DFT results

When Pd3Cu (space group P63/mmc) is calculated with r²SCAN, the electron-phonon resistivity at 300 K is 11.8 micro-ohm cm.
We ran DFT-LDA on TiNiAl2 (space group P4/mmm) and found that its volume per atom is 13.3 Å^3/atom.
We ran HSE on InSb-IV (space group Cmcm) (+1.2% uniaxial strain along [001]) and found that its calculated band gap is 0.00 eV. Experimentally, unstrained InSb (sphalerite, F-43m) has a band gap of 0.18 eV (at Γ).
We ran HSE on Al3BN2Sb2 (space group P3m1) and found that its calculated band gap is 0.00 eV.
We ran SCAN on ZrSi3C4 (space group P-4m2) and found that its calculated band gap is 0.80 eV.
We ran PET-MAD-S 1.6+D3(BJ) (machine-learned potential) on Na3BiS4 (space group I-43m) (remark: without LO-TO splitting) and found that its ω_max(Γ) is 333 cm^-1.
We ran r²SCAN on zinc telluride (space group P6422) and found that its a-axis length is 4.296 Å, its unit cell dimension c is 9.716 Å, its mass per unit volume is 6.190 g/cm^3, its mean nearest-neighbour distance is 2.690 Å, its shortest center-to-vertex distance in the Zn coordination polyhedron is 2.690 Å and its longest center-to-vertex distance in the Zn coordination polyhedron is 2.690 Å. As measured, ZnTe (F-43m) has a density of 5.6 g/cm³.
When Li2TeBr6 (space group P-31m) is calculated with HSE06+D3, the calculated band gap is 3.08 eV.
When NbV2Pd3 (space group P4/mmm) is calculated with GGA-PBEsol, the volume per atom is 14.3 Å^3/atom.
When 2H-elemental silicon (-1% uniaxial strain along [0001]) is calculated with WC, the strain energy Es is 1.245 meV per atom and the longitudinal stress in uniaxial tension (+) or compression (−) is -1.980 GPa.
We ran optB88-vdW on Ir6Zn3Al2Ga (space group Immm) (remark: doubtful: it includes the strain energy of another functional's geometry) and found that its E_f is -0.50 eV per atom.
When palladium diarsenide (space group Pnnm) is calculated with GGA-PBEsol, the E_f is -0.33 eV per atom.
When SiC3O8 (space group C2) is calculated with GGA-PBEsol, the εs is 5.7.
We ran HSE on La2Rh2Ag (space group P2/m) (+1.2% biaxial strain in the (001) plane) and found that its volume per atom is 24.1 Å^3/atom.
We ran AM05 on Ga2AlNP2 (space group Imm2) and found that its volume per atom is 16.9 Å^3/atom.
When Ca2TlIO6 (space group R3) is calculated with MACE-MPA-0 (machine-learned potential), the minimum optical phonon frequency ω_min at the Γ point (imaginary modes negative) is 71.17 cm^-1.